formula; space group; functional; formation energy [eV per atom]
Cl4CsRb2Tl; P2/m; HSE06; -1.8